First-principles data

MoOF3(OH)(H2O)⁻ (aq) (octahedral structure, 2S + 1 = 2) was studied in B3LYP-D4/C-PCM with 12 explicit outer waters, where its av. Mo–F bond distance equals 1.977 angstrom, its mean distance from molybdenum to its oxo oxygen atoms equals 1.678 angstrom, its ⟨r(Mo–O_OH)⟩ equals 1.953 angstrom, its average Mo–O_w bond distance equals 2.388 angstrom, its number of hydrogen bonds accepted from the solute by outer-shell water molecules equals 2 and its number of H-bonds accepted from outer-shell waters equals 5.
Within B3LYP-D4/C-PCM with 12 explicit outer waters, aqueous [MoF(OH)5]²⁻ (octahedral, triplet) is found to have an av. Mo–F bond distance of 2.048 angstrom, a ⟨r(Mo–O_OH)⟩ of 2.036 angstrom, a number of hydrogen bonds accepted from the solute by outer-shell water molecules of 5 and a number of H-bonds accepted from outer-shell waters of 9.